First-principles data

When the reaction O-[C4H12NSi]* + Hf(NMe2)4 → O-Hf(NMe2)3* + [C4H12NSi]NMe2 (Hf(NMe2)4 = tetrakis(dimethylamido)hafnium) at a full inhibitor layer of bis(dimethylamino)dimethylsilane (bound by SiMe2(NMe2)2 + H* → SiC4H12N* + C2H7N; 0.7 per nm²) on methylated amorphous SiO2 as a model for SiOCH, with 2.8 Si–CH3 nm⁻² and 1.4 OH nm⁻² (10 Pa gas pressure, 1.45 nm² cell) is calculated with transition-state theory on r2SCAN+rVV10 (remark: not checked against measurements; one patch of a glass that a learned potential made; the slab may have a lower form; with estimated vibrations), the log10 of the prefactor of the reaction from the adsorbed state in s⁻¹ (250 °C) is 9.9 and the log10 of the rate constant of the reaction from the adsorbed state in s⁻¹ (250 °C) is -10.1. We ran transition-state theory on r2SCAN+rVV10 on the reaction Ru(EtCp)(dmpd) → Ru(dmpd)* + EtCp* (Ru(EtCp)(dmpd) = (2,4-dimethylpentadienyl)(ethylcyclopentadienyl)ruthenium) on bare TiN(100) (1.16 nm² cell, gas at 10 Pa) (remark: this method missed its lab check on sticking probabilities; a higher saddle may lie on the way; a lower path may exist; crowded by its periodic images; with estimated vibrations) and found that its log10 of the prefactor of the reaction from the adsorbed state in s⁻¹ (250 °C) is 12.9 and its log10 of the rate constant of the reaction from the adsorbed state in s⁻¹ (250 °C) is -0.1. We ran transition-state theory on r2SCAN+rVV10 on the reaction O-H* + HfCp2Cl2 → O-Hf(C5H5)Cl2* + CpH (HfCp2Cl2 = dichlorobis(cyclopentadienyl)hafnium) on β-phase Si3N4(0001) covered by 6.0 OH and 6.0 NH per nm² (10 Pa gas pressure, 1.50 nm² cell) (remark: this method missed its lab check on sticking probabilities; the slab has a lower form; with estimated vibrations) and found that its log10 of the prefactor of the reaction from the adsorbed state in s⁻¹ (250 °C) is 12.9 and its log10 of the rate constant of the reaction from the adsorbed state in s⁻¹ (250 °C) is -2.3. We ran transition-state theory on r2SCAN+rVV10 on the reaction O-H* + Ru(EtCp)2 → O-Ru(EtCp)* + EtCpH (Ru(EtCp)2 = bis(ethylcyclopentadienyl)ruthenium) at a full inhibitor layer of butylphosphonic acid (bound by BuPO3H2 + OH* → PC4H10O3* + H2O; 5.4 per nm²) on amorphous Al2O3 with 7.2 OH per nm² (1.11 nm² cell, gas at 10 Pa) (remark: not checked against measurements; from a constrained structure, not a true saddle; one patch of a glass that a learned potential made; the reference layer relaxed to a lower form; the slab has a lower form; with estimated vibrations) and found that its log10 of the prefactor of the reaction from the adsorbed state in s⁻¹ (250 °C) is 11.9 and its log10 of the rate constant of the reaction from the adsorbed state in s⁻¹ (250 °C) is -106.2. We ran transition-state theory on r2SCAN+rVV10 on the reaction Ru(EtCp)2 → Ru(EtCp)* + EtCp* (Ru(EtCp)2 = bis(ethylcyclopentadienyl)ruthenium) at a full inhibitor layer of butylphosphonic acid (bound by BuPO3H2 → PC4H10O3* + ½ H2; 5.4 per nm²) on bare Cu(111) (1.48 nm² cell, gas at 10 Pa) (remark: not checked against measurements; a surface atom is drawn up, over an unknown barrier; from a constrained structure, not a true saddle; with estimated vibrations) and found that its log10 of the prefactor of the reaction from the adsorbed state in s⁻¹ (250 °C) is 13.9 and its log10 of the rate constant of the reaction from the adsorbed state in s⁻¹ (250 °C) is -31.8. When the reaction FC6H4NH2 → C6H5FN* + H* (by N-H scission) on bare Ru(0001) surface (10 Pa gas pressure, 1.01 nm² cell) is calculated with transition-state theory on r2SCAN+rVV10 (remark: this method missed its lab check on sticking probabilities; with estimated vibrations), the log10 of the prefactor of the reaction from the adsorbed state in s⁻¹ (250 °C) is 13.3 and the log10 of the rate constant of the reaction from the adsorbed state in s⁻¹ (250 °C) is 5.5. We ran transition-state theory on r2SCAN+rVV10 on the reaction Hf(OtBu)4 → Hf(OtBu)3* + OtBu* (Hf(OtBu)4 = tetrakis(tert-butoxo)hafnium) at a full inhibitor layer of butylphosphonic acid (bound by BuPO3H2 → PC4H10O3* + ½ H2; 5.4 per nm²), less one molecule per cell, on bare W(110) surface (10 Pa gas pressure, 1.48 nm² cell) (remark: not checked against measurements; a surface atom is drawn up, over an unknown barrier; from a constrained structure, not a true saddle; the inhibitors move aside, over an unknown barrier; the reference layer relaxed to a lower form; with estimated vibrations) and found that its log10 of the prefactor of the reaction from the adsorbed state in s⁻¹ (250 °C) is 9.8 and its log10 of the rate constant of the reaction from the adsorbed state in s⁻¹ (250 °C) is -88.9. We ran transition-state theory on r2SCAN+rVV10 on the reaction C3H9Si* + H2O → C3H10OSi + H* at a full inhibitor layer of (diethylamino)trimethylsilane (bound by SiMe3(NEt2) + H* → SiC3H9* + C4H11N; 2.5 per nm²) on amorphous HfO2 film surface with an areal OH density of 6.7/nm² (10 Pa gas pressure, 1.19 nm² cell) (remark: this method missed its lab check on layers' densities and losses; one patch of a glass that a learned potential made; with estimated vibrations) and found that its log10 of the prefactor of the reaction from the adsorbed state in s⁻¹ (250 °C) is 12.0 and its log10 of the rate constant of the reaction from the adsorbed state in s⁻¹ (250 °C) is -6.6. We ran transition-state theory on r2SCAN+rVV10 on the reaction C6H11* + H2O → C6H12O + H* at a full inhibitor layer of 3-hexyne (bound by hexyne + H* → C6H11*; 3.0 per nm²) on hydroxylated monoclinic ZrO2(-111), with 4.5 bridging OH per nm² (1.33 nm² cell, gas at 10 Pa) (remark: this method missed its lab check on layers' densities and losses; a higher saddle may lie on the way; with estimated vibrations) and found that its log10 of the prefactor of the reaction from the adsorbed state in s⁻¹ (250 °C) is 12.9 and its log10 of the rate constant of the reaction from the adsorbed state in s⁻¹ (250 °C) is -13.0. When the reaction Ru(acac)2(CO)2 → Ru(acac)2(CO)* + CO (Ru(acac)2(CO)2 = bis(acetylacetonato)dicarbonylruthenium) on amorphous MoO3 with 4.1 OH per nm² (a model of molybdenum's native oxide) (1.46 nm² cell, gas at 10 Pa) is calculated with transition-state theory on r2SCAN+rVV10 (remark: this method missed its lab check on sticking probabilities; an upper limit; from a constrained structure, not a true saddle; its electronic state is in doubt; one patch of a glass that a learned potential made; with estimated vibrations), the log10 of the prefactor of the reaction from the adsorbed state in s⁻¹ (250 °C) is 11.4 and the log10 of the rate constant of the reaction from the adsorbed state in s⁻¹ (250 °C) is -7.7. We ran transition-state theory on r2SCAN+rVV10 on the reaction Mo(NtBu)2(NMe2)2 → Mo(NtBu)(NMe2)2* + NtBu* (Mo(NtBu)2(NMe2)2 = bis(tert-butylimido)bis(dimethylamido)molybdenum) at a full inhibitor layer of trimethoxy(propyl)silane (bound by Si(nPr)(OMe)3 → SiC5H13O2* + CH2O* + ½ H2; 2.0 per nm²) on bare Mo(110) (1.54 nm² cell, gas at 10 Pa) (remark: not checked against measurements; from a constrained structure, not a true saddle; its electronic state is in doubt; with estimated vibrations) and found that its log10 of the prefactor of the reaction from the adsorbed state in s⁻¹ (250 °C) is 9.5 and its log10 of the rate constant of the reaction from the adsorbed state in s⁻¹ (250 °C) is -56.0. We ran transition-state theory on r2SCAN+rVV10 on the reaction Hf(OtBu)4 → Hf(OtBu)3* + OtBu* (with further changes of bonds; Hf(OtBu)4 = tetrakis(tert-butoxo)hafnium) on Cu2O(100) with a bridging OH density of 5.6 nm⁻², as a model of the native oxide on Cu (10 Pa gas pressure, 1.43 nm² cell) (remark: this method missed its lab check on sticking probabilities; crowded by its periodic images; includes a rearrangement of the surface; with estimated vibrations) and found that its log10 of the prefactor of the reaction from the adsorbed state in s⁻¹ (250 °C) is 13.2 and its log10 of the rate constant of the reaction from the adsorbed state in s⁻¹ (250 °C) is 7.2.